{"formula": "Sn2GaSbS5", "sg": "R3m, #160", "xc": "rVV10", "ΔEf [eV/atom]": -0.5}
{"formula": "MgZnGeSe2S2", "sg": "C2, #5", "xc": "r²SCAN", "static dielectric constant ε0": 8}
{"formula": "YCd2SbO6", "sg": "R3, #146", "xc": "HSE06", "ΔEf [eV/atom]": -1.9}
{"formula": "MgCd3S3Se", "sg": "P3m1", "case": "at 1 GPa", "xc": "PET-MAD-S 1.6 (machine-learned potential)", "remark": "without LO-TO splitting", "maximum zone-center phonon frequency (no LO-TO splitting) [cm^-1]": 329}
{"formula": "Ga3AlN3As", "sg": "Cm", "xc": "r²SCAN", "density [g/cc]": 5.437, "mean nearest-neighbour distance [Å]": 2.006, "a-axis length [Å]": 11.14, "cell parameter along the b axis [Å]": 3.365, "lattice constant c [Å]": 5.851, "β (conventional cell) [°]": 100.4}
{"formula": "CsKScInCl6", "sg": "R3, #146", "xc": "LDA", "computed bandgap [eV]": 2.7}
{"formula": "Hf2WSSe5", "sg": "P3m1", "xc": "EV93", "density of states within about 0.2 eV of the Fermi energy [states/eV per atom]": 0.219}
{"formula": "ZnScGaSe2STe", "sg": "P1", "xc": "LAK", "remark": "doubtful: it includes the strain energy of another functional's geometry", "enthalpy of mixing ΔH_mix from the P1 end members ZnScGaSe3Te and ZnScGaS3Te [meV atom⁻¹]": 3.974}